Calculated properties

RhNiAl2 (P4/mmm)
functional: DFT-PBEsol
electronic DOS in a window of about ±0.2 eV centered on the Fermi energy: 0.414 states/eV per atom
⟨vF⟩: 4.838 10⁵ m/s
Hill-averaged shear modulus GH: 86.00 GPa
E_VRH: 224.3 GPa
elastic modulus C11: 266.0 GPa
elastic modulus C12: 146.7 GPa

Al3NAs2 (P3m1)
functional: DFT (LDA)
remark: doubtful: it includes the strain energy of another functional's geometry
ΔEf: -0.47 eV per atom

Ag2CuAl (P3m1)
functional: DFT-PBEsol
electronic DOS in a window of about ±0.2 eV centered on the Fermi energy: 0.202 states/eV per atom

YP (Fm-3m)
functional: DFT-PBE
ΔEf: -1.68 eV per atom
lab value: formation enthalpy -73.7 kcal/mol (NaCl type)

NaLiSiH6 (F-43m), +0.5% uniaxial strain along [111]
functional: GW (G0W0@PBE)
calculated minimum direct energy gap: 4.222 eV

ScAsSe2Te, two-dimensional crystal
functional: DFT-PBE
average two-dimensional elastic modulus E2D: 67.04 N/m

Ga3AlO6 (R32)
functional: DFT-PBEsol
mean atomic volume: 9.4 Å³ per atom

Sn2CGe (P63mc), +1% biaxial strain in the (0001) plane
functional: DFT-PBEsol
electronic DOS in a window of about ±0.2 eV centered on the Fermi energy: 0.201 states/eV per atom
total energy per atom referenced to zero strain: 1.753 meV per atom
mean biaxial stress (tension positive): 1.377 GPa

Sb2FeGaO6 (R3), -1% biaxial strain in the (0001) plane
functional: DFT-PBE
electron effective mass: 6.18 mₑ

PbSnO2 (P4mm)
functional: GLLB-SC
calculated E_gap: 1.40 eV

Sr3CrFeO6 (R-3c)
functional: PBE+U
calculated Eg sampled on the k-grid (possibly larger than the full-zone gap, set to 0 when less than 0.1 eV): 2.22 eV

WSSe (Cm), -0.8% biaxial strain in the (100) plane
functional: DFT (LDA)
remark: doubtful
electron effective mass: 0.45 mₑ